Calculated properties

DFT-LDA predicts that a bilayer of α-In2Se3 (fourfold side up) on α-In2Se3 (fourfold side down) in AbBcA AcBbA stacking (at -4% biaxial strain, sites lettered from the bottom, anions in capitals) (remark: not checked against measurements; a layer's own planes slip at some shifts, so it may keep its form only by symmetry) has an E_tot − E_tot(AbBcA BaCcB stacking) of 80.00 meV per unit cell and an interlayer gap Δz between the interfacial atomic planes of 3.684 Å.